Crystal & Symmetry & Functional & Remark & Fermi surface area (both spin channels included) [Å⁻²] & Average Fermi velocity [×10⁵ m/s] & Density of states at the Fermi level [states/(eV atom)] \\
\hline
PdBi & P63/mmc, #194 & DFT-PBEsol & not checked against measurements & 31.2 & 9.88 & 0.493 \\
HfMo2 & Fd-3m, #227 & r2SCAN + SOC & not checked against measurements & 25.1 & 6.48 & 0.472 \\
ε-NiIn & - & r2SCAN + SOC & not checked against measurements & 22.9 & 7.10 & 0.413 \\
LiCu2Ge & Fm-3m & LAK & not checked against measurements & 32.5 & 11.3 & 0.225 \\